Computed values

Formula; Symmetry; Case; Functional; Remark; Result
alpha-AlF3 (01-12), 5-fold coordinated site; -; ligand transfer F* + SiCl2(CH3)2 → Cl* + SiFCl(CH3)2, which hands Cl to a top Al atom (originally bonded to 5 F), periodic surface cell, 1.92 nm² in area; rev-vdW-DF2//r2SCAN+rVV10; not checked against measurements; "initial-state adsorption energy E_ads (negative values indicate binding) -0.84 eV; reaction energy to the adsorbed products, referenced to the separated reactants, excluding desorption -0.87 eV"
GaAs (gallium(III) arsenide); F-43m, no. 216; vacancy Frank partial, Burgers vector 1/3⟨111⟩, line along ⟨110⟩, fault plane (111), core structure: 5/7 ring, with every atom fourfold, dipole array with cores 17 Å apart; HSE06 on r2SCAN geometries; "this method missed its lab check; the cell has little or no gap, so it may not be converged; bands overlap or are partly filled"; "HOMO position above bulk E_v, both cores considered, bulk bandgap 1.36 eV 0.60 eV; lowest unoccupied level relative to the bulk VBM (over both cores, bulk band gap 1.36 eV) 0.72 eV"